Relaxed structures from a DFT study of Ag on Ge's site at the 90° Shockley partial in Ge (Fd-3m)

They can include metastable forms and reference structures, such as a clean host or a free molecule. Learned potentials proposed many of the starting structures, and made any amorphous part.

The defect in the dipole's cell (AgGe575, charge -1), relaxed in r2SCAN:
576
Lattice="19.6782 -19.7375 0.0104 21.9969 19.7375 -0.0297 0 0 16.0607" pbc="T T T"
Ge 20.501 -16.855 0.015
Ge 22.782 -16.016 0.013
Ge 15.731 -13.566 0.012
Ge 22.693 -13.558 0.009
Ge 18.05 -12.738 0.014
Ge 24.971 -12.69 0.007
Ge 11.013 -10.295 0.017
Ge 18.022 -10.271 0.009
Ge 24.947 -10.248 0.002
Ge 20.344 -9.452 0.007
Ge 20.377 -6.99 0.008
Ge 27.273 -6.99 -0.007
Ge 15.735 -6.16 0.003
Ge 22.702 -6.165 0.004
Ge 29.581 -6.189 0.016
Ge 8.614 -6.143 0.009
Ge 15.837 -3.69 0.003
Ge 22.808 -3.704 0.005
Ge 29.613 -3.743 0.024
Ge 3.829 -2.877 0.019
Ge 18.209 -2.881 0.003
Ge 25.14 -2.878 -0.005
Ge 18.522 -0.428 0.01
Ge 1.126 0.416 0.031
Ge 20.856 0.416 -0.009
Ge 35.52 2.819 0.003
Ge 7.669 2.92 -0.004
Ge 21.15 2.868 0.001
Ge 14.355 3.02 0.017
Ge 30.615 3.588 0.036
Ge 23.499 3.696 0.002
Ge 37.823 3.705 -0.005
Ge 16.659 3.764 0.003
Ge 30.638 6.093 0.008
Ge 16.72 6.201 0.007
Ge 23.606 6.155 0
Ge 32.991 6.936 -0.013
Ge 19.028 7.003 -0.002
Ge 25.945 6.979 0
Ge 12.156 9.46 -0.013
Ge 19.049 9.452 0.004
Ge 25.987 9.45 -0.004
Ge 14.455 10.253 0.023
Ge 21.351 10.281 0.031
Ge 28.321 10.26 0.01
Ge 21.32 12.736 -0.009
Ge 28.292 12.74 -0.006
Ge 16.733 13.499 -0.021
Ge 23.625 13.562 -0.014
Ge 23.523 16.023 -0.014
Ge 18.899 16.832 -0.021
Ge 3.493 -0.413 0.081
Ge 7.947 0.451 0.072
Ge 14.442 12.685 0.054
Ge 31.926 -2.986 0.151
Ge 13.923 0.642 0.275
Ge 32.484 -0.643 0.68
Ge 11.603 0.65 1.304
Ge 34.794 -0.634 1.723
Ge 11.04 3.003 1.841
Ge 12.2 -6.082 1.943
Ge 12.236 -3.576 1.874
Ge 24.341 0.403 1.938
Ge 8.711 7.071 1.938
Ge 17.044 -16.854 2.021
Ge 19.338 -16.014 2.024
Ge 19.232 -13.557 2.018
Ge 26.121 -13.524 1.999
Ge 14.499 -12.796 2.019
Ge 21.535 -12.731 2.015
Ge 14.506 -10.299 2.011
Ge 21.504 -10.274 2.011
Ge 28.373 -10.245 1.982
Ge 16.844 -9.465 2.019
Ge 30.686 -9.492 2.002
Ge 9.842 -9.436 2.026
Ge 23.807 -9.438 2.012
Ge 30.689 -7.074 2.008
Ge 16.879 -6.985 2.022
Ge 23.838 -6.987 2.011
Ge 9.847 -6.925 2.012
Ge 19.224 -6.172 2.017
Ge 26.148 -6.168 2.003
Ge 5.033 -3.688 2.033
Ge 19.33 -3.705 2.021
Ge 26.24 -3.714 2.006
Ge 35.227 -3.024 2.008
Ge 21.679 -2.877 2.009
Ge 28.552 -2.906 2.041
Ge 7.355 -2.826 2.043
Ge 14.68 -2.816 1.987
Ge 21.968 -0.422 1.991
Ge 28.805 -0.441 1.96
Ge 17.492 0.423 2.039
Ge 39.366 0.419 1.985
Ge 4.261 2.888 2.014
Ge 17.718 2.881 2.016
Ge 24.657 2.855 1.995
Ge 34.166 3.532 2
Ge 27.049 3.65 1.989
Ge 20.04 3.704 2.011
Ge 6.504 3.771 1.98
Ge 13.268 3.899 1.998
Ge 27.122 6.132 1.997
Ge 34.151 6.053 1.992
Ge 20.145 6.162 2.007
Ge 13.296 6.304 2.011
Ge 29.486 6.923 2.038
Ge 15.607 7.033 2.014
Ge 22.468 6.989 2.006
Ge 29.511 9.429 2.015
Ge 15.608 9.461 2.025
Ge 22.505 9.451 2.002
Ge 17.899 10.274 2.008
Ge 24.826 10.279 2.002
Ge 17.873 12.719 2.005
Ge 24.796 12.747 1.999
Ge 20.158 13.56 1.997
Ge 27.117 13.579 2.002
Ge 20.052 16.008 1.989
Ge 22.332 16.847 1.991
Ge 22.015 19.309 2.001
Ge 32.979 -6.283 2.101
Ge 15.178 -0.385 2.085
Ge 4.667 0.436 2.087
Ge 31.704 2.766 2.114
Ge 32.96 -3.859 2.16
Ge 7.082 -0.354 2.196
Ge 31.102 0.355 2.415
Ge 11.74 -0.356 3.607
Ge 35.757 0.352 3.826
Ge 11.131 -2.764 3.909
Ge 38.17 -0.438 3.934
Ge 27.663 0.389 3.941
Ge 9.882 3.857 3.86
Ge 9.869 6.281 3.92
Ge 20.511 -16.85 4.031
Ge 22.788 -16.008 4.031
Ge 15.723 -13.585 4.021
Ge 22.688 -13.557 4.024
Ge 18.044 -12.752 4.023
Ge 24.975 -12.725 4.017
Ge 11.011 -10.303 4.027
Ge 18.022 -10.285 4.021
Ge 24.94 -10.281 4.016
Ge 20.344 -9.462 4.02
Ge 27.232 -9.463 4
Ge 13.338 -9.429 4.008
Ge 20.379 -7 4.019
Ge 27.239 -7.036 4.01
Ge 13.355 -6.924 3.984
Ge 29.55 -6.304 4.013
Ge 22.7 -6.168 4.017
Ge 8.684 -6.054 4.03
Ge 15.717 -6.131 4.026
Ge 29.574 -3.898 4.026
Ge 36.341 -3.778 4.043
Ge 22.804 -3.711 4.013
Ge 15.792 -3.649 4.034
Ge 8.671 -3.532 4.023
Ge 3.799 -2.887 4.03
Ge 18.186 -2.865 4.028
Ge 25.126 -2.885 4.009
Ge 3.474 -0.423 4.036
Ge 25.351 -0.427 3.986
Ge 1.147 0.426 4.009
Ge 20.873 0.414 4.033
Ge 28.154 2.824 4.042
Ge 35.481 2.823 3.98
Ge 14.291 2.909 3.981
Ge 21.163 2.869 4.016
Ge 7.618 3.019 4.013
Ge 16.604 3.711 4.018
Ge 23.514 3.694 4.002
Ge 37.805 3.683 3.989
Ge 16.698 6.165 4.02
Ge 23.617 6.16 4.009
Ge 32.99 6.925 4.014
Ge 19.009 6.98 4.014
Ge 25.96 6.985 4.003
Ge 12.156 7.074 4.014
Ge 19.037 9.433 4.007
Ge 12.149 9.492 4.02
Ge 26.005 9.467 4.007
Ge 14.462 10.243 4.04
Ge 21.338 10.27 3.969
Ge 28.345 10.296 4.012
Ge 21.309 12.725 4.002
Ge 28.34 12.794 4.006
Ge 16.732 13.515 4.029
Ge 23.612 13.552 4.006
Ge 23.502 16.009 3.998
Ge 18.904 16.85 3.997
Ge 18.501 -0.412 4.086
Ge 14.033 0.447 4.063
Ge 30.632 6.084 4.086
Ge 14.458 12.664 4.076
Ge 31.805 -3.004 4.183
Ge 30.602 3.578 4.151
Ge 8.047 0.63 4.299
Ge 31.239 -0.651 4.719
Ge 10.357 0.643 5.339
Ge 28.917 -0.64 5.75
Ge 39.347 0.407 5.942
Ge 10.917 2.984 5.868
Ge 22.49 9.452 5.943
Ge 17.013 -16.867 6.033
Ge 19.316 -16.029 6.036
Ge 19.22 -13.569 6.035
Ge 26.121 -13.506 6.038
Ge 14.548 -12.743 6.028
Ge 21.525 -12.743 6.033
Ge 14.526 -10.264 6.015
Ge 21.492 -10.285 6.031
Ge 28.388 -10.256 6.002
Ge 23.796 -9.457 6.024
Ge 30.689 -9.461 6.041
Ge 9.842 -9.441 6.035
Ge 16.86 -9.448 6.026
Ge 16.892 -6.979 6.022
Ge 23.82 -7.009 6.025
Ge 30.686 -7.039 6.046
Ge 9.849 -6.935 6.032
Ge 19.234 -6.17 6.024
Ge 26.125 -6.203 6.019
Ge 12.196 -6.09 6.008
Ge 26.185 -3.766 6.022
Ge 5.017 -3.708 6.027
Ge 19.343 -3.709 6.023
Ge 12.224 -3.587 5.982
Ge 28.488 -3.02 6.008
Ge 21.691 -2.878 6.021
Ge 35.178 -2.926 6.03
Ge 7.318 -2.819 6.019
Ge 34.894 -0.456 5.952
Ge 21.984 -0.427 6.032
Ge 24.317 0.422 6.015
Ge 4.268 2.903 6.027
Ge 17.702 2.871 6.029
Ge 24.626 2.878 6.026
Ge 13.226 3.742 5.997
Ge 20.033 3.697 6.019
Ge 26.995 3.703 6.028
Ge 34.31 3.664 6.027
Ge 6.517 3.798 6.041
Ge 34.224 6.141 6.016
Ge 13.262 6.188 6.004
Ge 20.142 6.159 6.024
Ge 27.079 6.179 6.044
Ge 8.731 7.05 5.957
Ge 15.567 6.987 6.027
Ge 22.468 6.987 6.012
Ge 15.595 9.427 6.041
Ge 29.502 9.46 6.03
Ge 17.902 10.23 6.024
Ge 24.818 10.262 6.013
Ge 17.89 12.676 6.018
Ge 24.791 12.731 6.012
Ge 20.17 13.547 6.02
Ge 27.108 13.563 6.011
Ge 20.062 16.007 6.005
Ge 22.341 16.854 6.007
Ge 22.036 19.319 5.98
Ge 32.987 -6.27 6.091
Ge 32.96 -3.847 6.142
Ge 14.635 -2.815 6.066
Ge 6.802 -0.381 6.129
Ge 4.499 0.436 6.066
Ge 17.318 0.427 6.095
Ge 31.985 2.801 6.14
Ge 29.446 6.971 6.059
Ge 14.892 -0.348 6.203
Ge 32.616 0.387 6.435
Ge 10.229 -0.385 7.618
Ge 10.855 -2.799 7.912
Ge 27.944 0.351 7.851
Ge 36.043 0.377 7.925
Ge 9.889 3.847 7.911
Ge 20.501 -16.856 8.045
Ge 22.783 -16.017 8.044
Ge 15.732 -13.565 8.043
Ge 22.693 -13.559 8.04
Ge 18.05 -12.737 8.044
Ge 24.972 -12.692 8.038
Ge 11.005 -10.294 8.048
Ge 18.021 -10.27 8.04
Ge 24.949 -10.249 8.034
Ge 13.343 -9.455 8.025
Ge 20.343 -9.45 8.038
Ge 27.25 -9.432 8.01
Ge 13.378 -6.966 8.001
Ge 20.376 -6.988 8.038
Ge 27.274 -6.992 8.026
Ge 15.733 -6.161 8.032
Ge 22.701 -6.163 8.034
Ge 29.582 -6.191 8.048
Ge 8.619 -6.138 8.036
Ge 36.334 -3.807 8.011
Ge 8.534 -3.66 8.027
Ge 15.833 -3.692 8.033
Ge 22.806 -3.701 8.035
Ge 18.206 -2.884 8.03
Ge 25.138 -2.874 8.027
Ge 18.518 -0.433 8.039
Ge 25.518 -0.428 7.96
Ge 38.346 -0.446 7.987
Ge 20.853 0.411 8.016
Ge 28.198 2.821 7.989
Ge 35.523 2.816 8.034
Ge 7.671 2.927 8.022
Ge 21.143 2.862 8.032
Ge 14.351 3.017 8.045
Ge 23.484 3.716 8.029
Ge 37.824 3.706 8.026
Ge 16.652 3.76 8.033
Ge 30.638 6.096 8.047
Ge 16.716 6.198 8.031
Ge 9.866 6.268 7.966
Ge 32.99 6.937 8.02
Ge 12.165 7.039 8.01
Ge 19.018 7 8.033
Ge 12.17 9.459 8.019
Ge 19.108 9.453 8.017
Ge 21.439 10.21 7.97
Ge 28.309 10.269 8.033
Ge 21.344 12.673 8.01
Ge 28.299 12.749 8.025
Ge 16.74 13.495 8.018
Ge 23.629 13.567 8.025
Ge 23.526 16.024 8.012
Ge 18.908 16.821 8.018
Ge 29.615 -3.745 8.056
Ge 3.833 -2.87 8.05
Ge 3.494 -0.409 8.11
Ge 1.126 0.415 8.061
Ge 7.952 0.462 8.097
Ge 30.613 3.591 8.07
Ge 23.556 6.191 8.069
Ge 25.905 7.015 8.053
Ge 25.958 9.493 8.066
Ge 14.475 10.249 8.058
Ge 14.449 12.682 8.087
Ge 31.927 -2.987 8.184
Ge 13.92 0.639 8.306
Ge 32.485 -0.645 8.713
Ge 11.6 0.651 9.336
Ge 34.796 -0.638 9.753
Ge 12.228 -3.582 9.905
Ge 11.04 3.004 9.872
Ge 19.232 -13.557 10.048
Ge 26.124 -13.524 10.029
Ge 14.5 -12.795 10.049
Ge 21.535 -12.731 10.045
Ge 14.501 -10.298 10.04
Ge 21.503 -10.274 10.042
Ge 28.381 -10.246 10.012
Ge 16.84 -9.464 10.05
Ge 30.695 -9.494 10.032
Ge 23.806 -9.438 10.043
Ge 30.692 -7.075 10.039
Ge 23.837 -6.986 10.041
Ge 9.842 -6.926 10.043
Ge 19.221 -6.171 10.048
Ge 26.147 -6.167 10.034
Ge 12.195 -6.085 9.973
Ge 26.239 -3.713 10.036
Ge 35.23 -3.027 10.038
Ge 21.676 -2.875 10.04
Ge 14.668 -2.829 10.018
Ge 21.964 -0.419 10.021
Ge 28.806 -0.444 9.989
Ge 24.334 0.415 9.967
Ge 39.37 0.416 10.016
Ge 17.678 2.835 10.045
Ge 4.263 2.888 10.045
Ge 24.642 2.874 10.024
Ge 34.168 3.53 10.03
Ge 19.988 3.633 10.042
Ge 27.038 3.662 10.019
Ge 6.507 3.772 10.01
Ge 13.27 3.898 10.029
Ge 20.075 6.065 10.038
Ge 27.103 6.147 10.027
Ge 34.154 6.053 10.023
Ge 13.301 6.304 10.041
Ge 15.613 7.031 10.045
Ge 22.309 6.968 10.046
Ge 8.715 7.07 9.968
Ag 22.551 9.417 10.033
Ge 29.494 9.438 10.045
Ge 17.958 10.26 10.038
Ge 24.798 10.412 10.037
Ge 17.893 12.705 10.036
Ge 24.872 12.828 10.029
Ge 20.193 13.508 10.027
Ge 27.168 13.646 10.032
Ge 20.068 15.971 10.02
Ge 22.336 16.841 10.021
Ge 22.017 19.304 10.032
Ge 17.044 -16.857 10.052
Ge 19.338 -16.015 10.054
Ge 9.83 -9.435 10.056
Ge 16.876 -6.984 10.052
Ge 32.982 -6.286 10.132
Ge 19.327 -3.704 10.051
Ge 5.066 -3.642 10.062
Ge 28.551 -2.908 10.071
Ge 7.38 -2.793 10.073
Ge 15.16 -0.405 10.116
Ge 4.672 0.437 10.118
Ge 17.468 0.392 10.069
Ge 31.705 2.766 10.144
Ge 29.472 6.931 10.068
Ge 15.65 9.459 10.056
Ge 32.963 -3.862 10.191
Ge 7.098 -0.332 10.228
Ge 31.101 0.355 10.444
Ge 11.737 -0.355 11.64
Ge 11.132 -2.762 11.943
Ge 35.762 0.347 11.856
Ge 9.886 3.86 11.893
Ge 24.976 -12.726 12.047
Ge 24.94 -10.283 12.044
Ge 20.343 -9.461 12.049
Ge 27.233 -9.464 12.027
Ge 13.333 -9.429 12.039
Ge 20.378 -6.999 12.049
Ge 27.239 -7.037 12.039
Ge 13.351 -6.924 12.016
Ge 29.549 -6.305 12.042
Ge 22.699 -6.166 12.046
Ge 22.803 -3.709 12.043
Ge 25.124 -2.881 12.037
Ge 25.347 -0.423 12.013
Ge 38.178 -0.449 11.962
Ge 1.148 0.423 12.04
Ge 27.661 0.389 11.967
Ge 35.484 2.82 12.009
Ge 14.287 2.906 12.015
Ge 21.156 2.862 12.045
Ge 7.619 3.026 12.048
Ge 16.598 3.705 12.05
Ge 23.5 3.707 12.036
Ge 37.806 3.683 12.018
Ge 23.573 6.186 12.004
Ge 9.873 6.282 11.952
Ge 32.99 6.925 12.041
Ge 18.997 6.975 12.041
Ge 25.923 7.019 12.012
Ge 12.161 7.074 12.045
Ge 12.164 9.493 12.049
Ge 25.984 9.509 11.997
Ge 21.34 12.654 12.037
Ge 28.349 12.804 12.035
Ge 16.738 13.511 12.05
Ge 23.62 13.554 12.026
Ge 23.506 16.009 12.032
Ge 18.914 16.834 12.022
Ge 20.51 -16.852 12.061
Ge 22.789 -16.009 12.062
Ge 15.724 -13.585 12.05
Ge 22.689 -13.559 12.054
Ge 18.045 -12.751 12.053
Ge 11.003 -10.302 12.056
Ge 18.021 -10.284 12.051
Ge 15.714 -6.133 12.058
Ge 8.69 -6.049 12.065
Ge 29.574 -3.9 12.055
Ge 36.345 -3.782 12.072
Ge 15.788 -3.652 12.065
Ge 8.676 -3.527 12.055
Ge 3.803 -2.883 12.059
Ge 18.183 -2.869 12.062
Ge 3.476 -0.42 12.068
Ge 18.496 -0.417 12.118
Ge 14.03 0.444 12.095
Ge 20.87 0.408 12.068
Ge 28.152 2.823 12.063
Ge 30.632 6.086 12.108
Ge 16.691 6.16 12.057
Ge 19.095 9.43 12.054
Ge 14.482 10.239 12.066
Ge 21.424 10.188 12.098
Ge 28.339 10.305 12.053
Ge 14.464 12.661 12.104
Ge 31.805 -3.005 12.211
Ge 30.6 3.58 12.178
Ge 8.051 0.641 12.336
Ge 31.237 -0.652 12.748
Ge 10.358 0.645 13.374
Ge 28.916 -0.641 13.776
Ge 10.918 2.985 13.903
Ge 14.526 -10.264 14.044
Ge 28.388 -10.255 14.029
Ge 26.125 -6.203 14.046
Ge 12.197 -6.09 14.042
Ge 26.184 -3.766 14.049
Ge 12.224 -3.587 14.016
Ge 28.487 -3.02 14.036
Ge 7.318 -2.819 14.05
Ge 34.894 -0.456 13.981
Ge 24.317 0.42 14.044
Ge 39.348 0.407 13.97
Ge 13.227 3.743 14.031
Ge 26.995 3.702 14.045
Ge 34.224 6.141 14.043
Ge 13.261 6.189 14.04
Ge 20.142 6.158 14.047
Ge 27.081 6.178 14.031
Ge 8.731 7.05 13.987
Ge 17.902 10.231 14.046
Ge 24.823 10.261 14.044
Ge 17.89 12.676 14.042
Ge 24.792 12.73 14.036
Ge 20.172 13.54 14.029
Ge 27.109 13.563 14.041
Ge 20.065 16.002 14.037
Ge 22.342 16.852 14.037
Ge 22.036 19.318 14.012
Ge 17.013 -16.867 14.061
Ge 19.317 -16.03 14.066
Ge 19.22 -13.569 14.065
Ge 26.121 -13.505 14.07
Ge 14.548 -12.743 14.058
Ge 21.525 -12.743 14.063
Ge 21.492 -10.286 14.06
Ge 23.795 -9.458 14.051
Ge 30.689 -9.46 14.064
Ge 9.844 -9.441 14.07
Ge 16.86 -9.449 14.056
Ge 16.892 -6.98 14.053
Ge 23.819 -7.01 14.054
Ge 30.686 -7.039 14.074
Ge 9.85 -6.935 14.066
Ge 32.987 -6.269 14.114
Ge 19.234 -6.17 14.056
Ge 5.017 -3.709 14.057
Ge 19.343 -3.71 14.055
Ge 21.691 -2.879 14.054
Ge 35.178 -2.926 14.055
Ge 14.635 -2.816 14.099
Ge 21.984 -0.427 14.067
Ge 4.5 0.435 14.099
Ge 17.318 0.426 14.127
Ge 4.268 2.902 14.059
Ge 17.702 2.87 14.059
Ge 24.628 2.875 14.05
Ge 20.033 3.696 14.05
Ge 34.31 3.664 14.054
Ge 6.516 3.799 14.075
Ge 15.567 6.986 14.062
Ge 22.47 6.982 14.053
Ge 29.448 6.971 14.078
Ge 15.596 9.426 14.079
Ge 22.497 9.447 14.118
Ge 29.505 9.459 14.06
Ge 32.959 -3.847 14.17
Ge 6.803 -0.381 14.158
Ge 14.893 -0.348 14.234
Ge 31.985 2.8 14.166
Ge 32.614 0.387 14.462
Ge 10.227 -0.388 15.651
Ge 10.852 -2.801 15.946
Ge 27.946 0.35 15.879
Ge 9.885 3.844 15.943
Ge 27.249 -9.43 16.037
Ge 13.382 -6.966 16.032
Ge 36.329 -3.802 16.039
Ge 25.521 -0.433 15.988
Ge 38.34 -0.437 16.014
Ge 36.038 0.381 15.954
Ge 28.2 2.822 16.011
Ge 9.861 6.266 15.997
Ge 12.159 7.039 16.041
Ge 13.349 -9.455 16.056
Ge 8.529 -3.666 16.058
